Calculated properties

Within PET-OMAD-S (machine-learned potential), germanium replacing gallium (site 1 of 3) in Ca₃Ga₅ [#11] (1 in 20) is found to have a substitution energy E_sub of -0.38 eV. Within BEEF-vdW, a neutral As-on-In antisite (site 6 of 6) in In6P2As3Sb [P1] (24-atom cell, from the pure elements) (remark: doubtful: it includes the strain energy of another functional's geometry) is found to have a formation energy of 1.43 eV. The (001) surface of Cu3ZnAl2 [Imma] (6.3 Å film) was studied in PET-OMAD-S (machine-learned potential), where its surface formation energy equals 1.00 J/m^2. Within HSE06, copper replacing palladium in Mg₅PdZn₂ [#69] (1 in 4) is found to have a substitution energy E_sub of 1.66 eV. A neutral Hg vacancy (site 2 of 2) in MgHg2ZnTe4 [R3m] (32-atom cell) was studied in HSE06, where its theoretical widest gap in the density of states around EF equals 1.006 eV and its theoretical electronic gap between occupied and empty levels equals 0.000 eV. Within PBEsol, the InAuSb₂(11-20) surface [#156] (8.6 Å film) is found to have a theoretical band-gap energy of 0.00 eV. FrLi2P [Pmmn] was studied in PBEsol, where its incompressibility equals 22 GPa. Within HSE06, germanium replacing indium in InSn₃ [#139] (1 in 8) (remark: doubtful) is found to have a DOS within ~0.4 eV of EF of 0.426 states/eV per atom. Within MS0, ordered W₀.₈₇₅Mo₀.₁₂₅ [#166] is found to have a DOS within ~0.4 eV of EF of 0.473 states/eV per atom. the Ti₂InN(11-20) surface [#194] (7.6 Å film) was studied in r²SCAN, where its average nearest-neighbor distance equals 2.244 Å, its film thickness measured between the outermost atomic centers equals 6.388 Å and its shortest interatomic contact equals 1.947 Å. The (11-20) surface of RuB [P-6m2] (7.1 Å film) was studied in r²SCAN, where its average nearest-neighbor distance equals 2.088 Å, its film thickness measured between the outermost atomic centers equals 5.625 Å and its shortest interatomic contact equals 2.017 Å. YAu₂Al₄Si [#129] was studied in r²SCAN, where its DOS within ~0.4 eV of EF equals 0.203 states/eV per atom. A 2D slab of Ga₂S₂Te [#166] (1 layer) was studied in HSE06+D3(BJ), where its theoretical band-gap energy equals 0.00 eV. Neutral interstitial arsenic in Ga₃Al₂N₂As₃ [#8] (40-atom cell) was studied in optB86b-vdW, where its theoretical electronic gap between occupied and empty levels equals 0.000 eV. Bi2PoSe2 [R3m] was studied in r2SCAN+D3(BJ), where its lattice parameter a equals 4.257 Å, its lattice parameter c equals 29.79 Å, its density equals 8.363 g/cm³, its average nearest-neighbor distance equals 3.001 Å and its average interlayer distance d equals 9.929 Å. Within BEEF-vdW, gold replacing cobalt in Rb₂AgCoCl₆ [#225] (1 in 4) (remark: doubtful: the moment doesn't fit the electron count, so bands are partly filled on this k-mesh) is found to have a total magnetic moment per cell of 6.251 μB and a maximum local spin moment of 1.953 μB. Au₅Cu₃Sn₈ [#156] was studied in SOGGA, where its DOS within ~0.4 eV of EF equals 0.349 states/eV per atom. The (100) surface of Fe2Pd8Al [C2/m] (19.8 Å film) was studied in PBEsol, where its WF equals 4.46 eV. Within PBEsol, the Y₂Rh₂Zn(010) surface [#71] (8.7 Å film) is found to have a WF of 3.58 eV. Within r²SCAN, TiIrAu [#12] is found to have a lattice parameter a of 9.586 Å, a lattice constant b of 2.954 Å, a lattice parameter c of 7.226 Å, a density of 15.28 g/cm³, an average nearest-neighbor distance of 2.633 Å and a conventional unit cell angle β of 111.7 degrees. Within r²SCAN, a neutral calcium monovacancy in CaSc₄NiO₈ [#160] (56-atom cell) is found to have a total magnetic moment per cell of 6 μB and a maximum local spin moment of 1.651 μB. RbBr₂Cl [#8] was studied in r²SCAN, where its CBM effective mass equals 0.83 m₀. Ti4TaNbP2 [Amm2] was studied in r2SCAN+D3(BJ), where its formation energy from the elements equals -0.92 eV atom⁻¹. A neutral lead monovacancy (site 2 of 4) in Pb₄Sn₂Se₅Te [#156] (36-atom cell, from the pure elements) was studied in PBEsol, where its formation energy equals 1.53 eV. Within HSEsol, SrRhBi [#11] (remark: doubtful) is found to have a theoretical min. direct gap of 0.752 eV. Nb₂Mn₃Al [#194] was studied in PBEsol, where its lowest optical phonon frequency at Γ (imaginary shown as negative) equals 87.76 cm⁻¹. Within HSE06, the Y₃NiIn₂Ga₃(10-10) surface [#189] (18.4 Å film) is found to have a WF of 3.59 eV. N substituting for O (site 1 of 3) in MgO [Ibam] (1 in 24) was studied in r²SCAN, where its theoretical widest gap in the density of states around EF equals 1.978 eV and its theoretical electronic gap between occupied and empty levels equals 1.381 eV. In the lab, undoped MgO (rock-salt, Fm-3m) shows a band gap of 7.8 eV (approximate). Neutral interstitial phosphorus in In₃AlP₂Sb₂ [#35] (32-atom cell) was studied in r2SCAN+rVV10, where its total magnetic moment per cell equals 1 μB and its maximum local spin moment equals 0.182 μB. Platinum replacing zinc in ilmenite-type ZnSiO₃ [#148] (25% Pt) was studied in PBEsol, where its total magnetic moment per cell equals 2 μB and its maximum local spin moment equals 1.191 μB. Pd₂Ni₃GeSi₃ [#38] was studied in PBEsol, where its formation energy from the elements equals -0.46 eV atom⁻¹. Within HSE12s, YB₄ [#127] is found to have a theoretical band-gap energy of 0.00 eV. As measured, it has a band gap of 0 eV (tetragonal, a metal, no gap).